Calculated properties

Q: What does LAK on r²SCAN geometries give for a Zn atom (bonded to 4 O at 1.91 to 2.02 Å) in InGaZnO4 in the amorphous phase (melt-quench model no. 3, without defects) (remark: such values missed their lab check; a learned potential made the glass)?
A: The QCC C_Q for Zn-67 is 13.5 MHz.